Simulation summary

With DFT (PBEsol), we obtain for Au4 Bi4 Sr1 (space group I4/m, #87) a compression modulus of 54 GPa.
With MEAM (force field), we obtain for Mo1 Pt4 (space group I4/m, #87) a compression modulus of 271 GPa.
Calculations on Al1 Cu4 Mg3 (space group I4/mmm, #139) with SOGGA yield a compression modulus of 89 GPa.
Calculations on Pb1 Pt1 Ti1 (space group F$\bar{4}$3m, #216) (on the lattice of HfPtPb) with hybrid DFT (HSE06) yield a compression modulus of 101 GPa.
Calculations on Ca1 Mg1 Rb2 Sb2 (space group P$\bar{4}$m2, #115) (on the lattice of Rb2CaMgBi2) with DFT (r2SCAN) yield a compression modulus of 16 GPa.
Calculations on Al1 Ni1 Ru1 (space group P3m1, #156) with DFT (PBEsol) yield a compression modulus of 193 GPa.
With SevenNet-0 (machine-learned potential), we obtain for Co2 Ir1 Mo2 Ru3 (space group Pmm2, #25) a compression modulus of 244 GPa.
Calculations on Ge1 Pt1 Ti1 (space group P2$_{1}$/m, #11) (on the lattice of VPtGe) with DFT (PBEsol) yield a compression modulus of 231 GPa.
Calculations on N1 Nb1 O2 Sr1 (space group P4/mmm, #123) with PET-MAD-S 1.6 (machine-learned potential) yield a compression modulus of 177 GPa.
Calculations on Al2 Ca1 Te4 (space group P$\bar{4}$2m, #111) with PET-OMAD-S (machine-learned potential) yield a compression modulus of 25 GPa.
With PET-MAD-S 1.6 (machine-learned potential), we obtain for Cd5ZnSe3Te3 (space group P3m1) a compression modulus of 43 GPa.
With PET-OMat-S (machine-learned potential), we obtain for Ga7P2Bi2Sb3 (space group R3m) a compression modulus of 45 GPa.